First-principles data

Compound & Symmetry & Case & Method & Remark & Debye temperature from elastic constants [K] \\
\hline
Pb$_2$ZrO$_2$Se$_2$ & No. 139 & - & DFT (r2SCAN) & - & 297.2 \\
InGa3Al3As7 & R3m & - & DFT (PBEsol) & - & 330.4 \\
hexagonal UAg$_2$F$_6$ & P$\bar{6}$2m & - & DFT (PBEsol) & - & 163.8 \\
K$_2$Se$_5$ & No. 12 & - & DFT (r2SCAN) & - & 179.4 \\
Sr2CuPBi & P21/m & - & DFT (PBEsol) & - & 177.0 \\
MoFeIr2 & P4/mmm & - & hybrid DFT (HSE06) & - & 515.3 \\
Ba4Se3 & R-3m & - & DFT (r2SCAN) & - & 149.9 \\
ordered Cs$_{0.5}$Na$_{2.5}$As & No. 71 & - & DFT (r2SCAN) & - & 166.7 \\
IrNTe & P21/c & - & DFT (r2SCAN) & - & 395.7 \\
LuFeSi & No. 129 & - & PET-OMat-S (machine-learned potential) & - & 330.0 \\
TiNb$_2$Ga$_3$ & No. 65 & - & DFT (PBEsol) & - & 353.5 \\
monoclinic WMnSr$_2$O$_6$ & P2$_1$/c & - & DFT (r2SCAN) & not the ground state & 439.2 \\
Cs$_3$Au$_2$I & No. 123 & - & DFT (PBEsol) & - & 109.9 \\
Zr$_3$GeN & No. 63 & - & hybrid DFT (HSE06) & - & 490.0 \\
MgZrN$_2$ & No. 141 & - & DFT (PBEsol) & - & 755.1 \\
VCo$_2$Sn & No. 225 & - & DFT (PBEsol) & - & 398.2 \\
NbIr$_2$Co & No. 40 & on the lattice of WIr2Co & DFT (PBEsol) & - & 465.1 \\
α-Ta2C & P-3m1 & - & DFT (r2SCAN) & - & 437.4 \\
KSrSb & No. 129 & - & DFT (PBEsol) & - & 131.1 \\
Hg$_2$Zn$_5$S$_7$ & No. 160 & - & DFT (r2SCAN) & - & 269.0 \\
B2PSb & I-42d & - & DFT (PBEsol) & - & 652.8 \\
Mn2HfMoO8 & Cmmm & - & DFT (PBEsol) & - & 612.0 \\
Mg2BeCd3S6 & P3m1 & - & DFT (r2SCAN) & - & 250.2 \\
Pb$_2$HgS$_2$Br$_2$ & No. 12 & - & r²SCAN+rVV10 & - & 138.2 \\